According to r2SCAN+U, RaCo2F6 [P-31m] has a Curie temperature of 2.6 K, a mean field temperature of 7.6 K, a Curie Weiss temperature of 7.6 K and a magnon bandwidth of 2.7 meV. According to r2SCAN+U, SrNiRuO6 [C2] has a Curie temperature of 44 K, a mean field temperature of 71 K, a Curie Weiss temperature of 71 K, a magnon bandwidth of 31 meV, a spin wave stiffness of 47 meV Å² and an exchange stiffness of 0.33 pJ/m. According to r2SCAN+U, CaZn3V4O12 [P-1] has a Curie temperature of 111 K, a mean field temperature of 150 K, a Curie Weiss temperature of 140 K, a magnon bandwidth of 144 meV, a spin wave stiffness of 200 meV Å² and an exchange stiffness of 1.6 pJ/m. According to r2SCAN, Y5In2Bi2 [Cmce] has a Curie temperature of 54 K, a mean field temperature of 67 K, a Curie Weiss temperature of 67 K and a magnon bandwidth of 243 meV.